TaMoRu3Co3 (space group Pm) was studied in SevenNet-l3i5 (machine-learned potential), where its lowest optical phonon at the zone centre (negative if imaginary) equals 58.49 cm⁻¹.
rhombohedral HfSi6C7 (space group R3m) was studied in PET-OMAD-S (machine-learned potential), where its lowest optical phonon at the zone centre (negative if imaginary) equals -75.52 cm⁻¹.
Within PET-MAD-S 1.6 (machine-learned potential), orthorhombic ordered W0.6Mo0.4Si2 (space group Fmmm) is found to have a lowest optical phonon at the zone centre (negative if imaginary) of 105.9 cm⁻¹.
Within PBEsol, monoclinic ScYSi2O7 (space group C2) is found to have a lowest optical phonon at the zone centre (negative if imaginary) of 124.8 cm⁻¹, a mean electronic relative permittivity of 3.464 and a long-wavelength refractive index (mean over directions) of 1.861.
beta-GaS (space group P63/mmc) (+3% biaxial strain in the (0001) plane) was studied in PET-MAD-S 1.6+D3(BJ) (machine-learned potential), where its lowest optical phonon at the zone centre (negative if imaginary) equals 25.70 cm⁻¹.
Within optB88-vdW, niggliite (SnPt) (-1% uniaxial deformation along [11-20]) is found to have a lowest optical phonon at the zone centre (negative if imaginary) of 63.87 cm⁻¹.
Within MACE-MPA-0 (machine-learned potential), Cd3Ga2O6 (space group R3m) is found to have a lowest optical phonon at the zone centre (negative if imaginary) of 26.61 cm⁻¹.
Within PBE, monoclinic NbAlO4 (space group C2/m) (under biaxial strain of -1.5% in the (001) plane) is found to have a lowest optical phonon at the zone centre (negative if imaginary) of 125.9 cm⁻¹.
Within SevenNet-l3i5 (machine-learned potential), ZrCr3N4 (space group R-3m) is found to have a lowest optical phonon at the zone centre (negative if imaginary) of -166.3 cm⁻¹.
tetragonal AlNaH4 (space group I-4m2) was studied in MACE-MPA-0 (machine-learned potential), where its lowest optical phonon at the zone centre (negative if imaginary) equals -272.9 cm⁻¹.
Within PBE+D3(BJ), trigonal ordered Hf0.5Ti0.5S2 (space group P-3m1) (+1.2% uniaxial deformation along [0001]) is found to have a lowest optical phonon at the zone centre (negative if imaginary) of 28.24 cm⁻¹.
cubic ordered Si0.625Ge0.375 (space group P-43m) (under 0.5 GPa pressure) was studied in PBE+D2, where its lowest optical phonon at the zone centre (negative if imaginary) equals 91.88 cm⁻¹.
trigonal AlIn5As2Sb4 (space group P3m1) was studied in PET-OMAD-S (machine-learned potential), where its lowest optical phonon at the zone centre (negative if imaginary) equals 24.00 cm⁻¹.
Within rSCAN, an isolated sheet of GeS (biaxial strain ε_∥ = +3%) (remark: doubtful: it relaxed to a cell whose proportions differ from the given one's by over 8%) is found to have a lowest optical phonon at the zone centre (negative if imaginary) of 97.26 cm⁻¹.
hexagonal CrSi2 (space group P6422) (-2.4% uniaxial deformation along [0001]) was studied in r2SCAN, where its lowest optical phonon at the zone centre (negative if imaginary) equals 209.7 cm⁻¹.
Within SevenNet-0 (machine-learned potential), orthorhombic TiNbHfN3 (space group Imm2) is found to have a lowest optical phonon at the zone centre (negative if imaginary) of 40.80 cm⁻¹.
Heusler Zn2AgAu was studied in MACE-MPA-0 (machine-learned potential), where its lowest optical phonon at the zone centre (negative if imaginary) equals 84.59 cm⁻¹.
Within MACE-MPA-0 (machine-learned potential), hexagonal Zn3Cs2N2O (space group P6/mmm) is found to have a lowest optical phonon at the zone centre (negative if imaginary) of -113.0 cm⁻¹.
Within PBEsol, tetragonal PbSnNa2I6 (space group P4/mmm) (under 3 GPa pressure) is found to have a lowest optical phonon at the zone centre (negative if imaginary) of -83.33 cm⁻¹.
Within PET-OMAD-S (machine-learned potential), tetragonal ZrAu2CaSe4 (space group I-4m2) is found to have a lowest optical phonon at the zone centre (negative if imaginary) of -81.29 cm⁻¹.
D022 Al3Ta (-1% uniaxial deformation along [001]) was studied in PET-OMat-S (machine-learned potential), where its lowest optical phonon at the zone centre (negative if imaginary) equals 170.2 cm⁻¹.
TaNbRu2 (space group Pmmm) was studied in MACE-MPA-0 (machine-learned potential), where its lowest optical phonon at the zone centre (negative if imaginary) equals 63.76 cm⁻¹.
Within SevenNet-0+D3(BJ) (machine-learned potential), ZrTiS4 (space group P-3m1) (+1% biaxial strain in the (0001) plane) is found to have a lowest optical phonon at the zone centre (negative if imaginary) of 34.31 cm⁻¹.
hexagonal SbNbS4 (space group P-6m2) was studied in rVV10, where its lowest optical phonon at the zone centre (negative if imaginary) equals 19.80 cm⁻¹.
Mn2NiGaN (space group P4/mmm) was studied in SevenNet-l3i5 (machine-learned potential), where its lowest optical phonon at the zone centre (negative if imaginary) equals -151.8 cm⁻¹.
Within SevenNet-0+D3(BJ) (machine-learned potential), Ba2BiNbO6 (space group Amm2) is found to have a lowest optical phonon at the zone centre (negative if imaginary) of 44.92 cm⁻¹.
Within PBE, rocksalt NbC (space group Fm-3m) (under biaxial strain of +2.4% in the (001) plane) is found to have a lowest optical phonon at the zone centre (negative if imaginary) of 444.2 cm⁻¹.
An isolated sheet of MoTe2 (uniaxially strained in-plane by +1.6%, normal to a shortest lattice vector, remaining dimensions unchanged) was studied in PBEsol, where its lowest optical phonon at the zone centre (negative if imaginary) equals 117.3 cm⁻¹.
Within MACE-MPA-0 (machine-learned potential), trigonal AlCuO2 (space group P3m1) is found to have a lowest optical phonon at the zone centre (negative if imaginary) of 100.9 cm⁻¹.
Within SevenNet-l3i5 (machine-learned potential), monoclinic AlGa2LuO6 (space group Cm) is found to have a lowest optical phonon at the zone centre (negative if imaginary) of 76.29 cm⁻¹.
cubic Zn8Co5 (space group I-43m) was studied in PET-OMat-S (machine-learned potential), where its lowest optical phonon at the zone centre (negative if imaginary) equals 30.01 cm⁻¹.
cubic TiSrO3 (space group Pm-3m) (with the lattice vectors of SrZrO3) was studied in PBEsol, where its lowest optical phonon at the zone centre (negative if imaginary) equals -351.4 cm⁻¹.